the reaction CH3C(C)CHC(CH)CH3* → CH3C(C)CHC(C)CH3* + H* on Ru(0001) by r2SCAN+rVV10//rev-vdW-DF2 (remark: the same calculation in rev-vdW-DF2 missed its lab check) → energy barrier for the surface reaction from the adsorbed initial state 0.16 eV
splitting of (CH$_3$)$_3$CNH$_2$* into CH$_3$C(CH$_3$)CH$_3$* + NH$_2$* on the mixed nitrogen/titanium-terminated TiN(100) surface by rev-vdW-DF2 (remark: this method missed its lab check) → energy barrier for the surface reaction from the adsorbed initial state 1.78 eV, E$_{TS}$ relative to the gas-phase reactant 0.71 eV
SiBr$_2$N(CH$_3$)$_2$(ads) → N(CH$_3$)$_2$(ads) + SiBr$_2$(ads) on C49-TiSi$_2$(021) (Si termination, a < c < b) by r2SCAN+rVV10//rev-vdW-DF2 (remark: the same calculation in rev-vdW-DF2 missed its lab check) → energy barrier for the surface reaction from the adsorbed initial state 0.36 eV
the reaction CH2NH* → CHNH* + H* on Hf/N-terminated HfN(100) by RPBE//rev-vdW-DF2 (remark: the program warned about an electronic state) → energy barrier for the surface reaction from the adsorbed initial state 0.79 eV, E$_{TS}$ relative to the gas-phase reactant -0.66 eV
reaction Al(Me-amd)Cl* → AlCl* + Me-amd* on Al-terminated RuAl(100), Me-amd: N,N'-dimethylacetamidinate by r2SCAN+rVV10//rev-vdW-DF2 (remark: the same calculation in rev-vdW-DF2 missed its lab check) → energy barrier for the surface reaction from the adsorbed initial state 0.57 eV
dissociation of adsorbed SiHOH into SiOH* and H* on Si-terminated Mo$_5$Si$_3$(110) by r2SCAN+rVV10//rev-vdW-DF2 (remark: the same calculation in rev-vdW-DF2 missed its lab check; the barrier may be too low, as DFT didn't follow the whole path) → energy barrier for the surface reaction from the adsorbed initial state 0.39 eV
the reaction SiI(CH3)2* → Si(CH3)2* + I* on Cu(111) by rev-vdW-DF2 (remark: this method missed its lab check; an adsorbate has partly split) → energy barrier for the surface reaction from the adsorbed initial state 0.01 eV
surface dissociation step AlH$_3$F* + * → AlH$_3$* + F* on Al/Rh-terminated RhAl(110) by rev-vdW-DF2 (remark: this method missed its lab check) → energy barrier for the surface reaction from the adsorbed initial state 1.20 eV
elementary step SiH$_2$CH$_2$CHCH$_2$* → CH$_2$CHCH$_2$* + SiH$_2$* on Ni-terminated δ-phase Ni$_2$Si(100) (b < a < c setting) by r2SCAN+rVV10//rev-vdW-DF2 (remark: the same calculation in rev-vdW-DF2 missed its lab check) → energy barrier for the surface reaction from the adsorbed initial state 1.11 eV
surface dissociation step CHNH* + * → HCN* + H* on Al/Co-terminated CoAl(110) by RPBE//rev-vdW-DF2 (remark: may include the slab's own magnetism) → energy barrier for the surface reaction from the adsorbed initial state 1.27 eV
the reaction MoOBr3* → MoBr3* + O* on Mo(111) by RPBE//rev-vdW-DF2 (remark: only an estimate, as no saddle converged; further bonds break past the saddle) → energy barrier for the surface reaction from the adsorbed initial state 0.20 eV
dissociation of BH$_2$OC(CF$_3$)(CHC(CF$_3$)(O))* into hfac* and BH$_2$* on the Ir(211) surface, hfac: hexafluoroacetylacetonate by optB88-vdW//rev-vdW-DF2 (remark: the same calculation in rev-vdW-DF2 missed its lab check; a bond is so stretched that an adsorbate may be little more than its pieces; a lower path, on which other bonds change too, may exist; the barrier may be far too high, as the path may not begin at the reactant's lowest pose; further bonds break past the saddle) → energy barrier for the surface reaction from the adsorbed initial state 0.89 eV
surface reaction cyclo[CH$_2$CH$_2$CHCHCH](ads) → CpH(ads) + H(ads) on Rh(111) by RPBE//rev-vdW-DF2 (remark: the saddle is mainly another motion than the bond's breaking) → energy barrier for the surface reaction from the adsorbed initial state 0.37 eV
reaction AlCpCl2* → AlCl2* + (Cp)* on Al/Ni-terminated NiAl(110) by rev-vdW-DF2 (remark: this method missed its lab check) → energy barrier for the surface reaction from the adsorbed initial state 0.23 eV, E$_{TS}$ relative to the gas-phase reactant -1.43 eV
surface reaction CH$_2$NH$_2$* → CH$_2$NH* + H* on the Al-terminated γ-TiAl(110) surface by optB88-vdW//rev-vdW-DF2 (remark: the same calculation in rev-vdW-DF2 missed its lab check) → energy barrier for the surface reaction from the adsorbed initial state 1.04 eV
CHOH* dissociation to COH* + H* over the hexagonal MoSi$_2$(10$\bar{1}$1) surface with Si termination by r2SCAN+rVV10//rev-vdW-DF2 (remark: the same calculation in rev-vdW-DF2 missed its lab check; the barrier may be too low, as DFT didn't follow the whole path) → energy barrier for the surface reaction from the adsorbed initial state 0.83 eV